DFT results

formula & case & functional & minimum Cu–O distance between central atom and ligand [Å] & max. central atom-ligand distance d(Cu-O) [Å] & Cu–C interatomic distance (central atom to ligand) [Å] & smallest C2Me2-Cu-O angle [degrees] & largest C2Me2-Cu-O angle [degrees] & angle subtended at Cu by two O atoms [deg] \\
\hline
gaseous Cu(acac)(C2Me2)⁺ & doublet, cation of: (acetylacetonato)(2-butyne)copper & ωB97X-D3(BJ) & 1.816 & 1.852 & 2.164 & 111 & 150 & 99 \\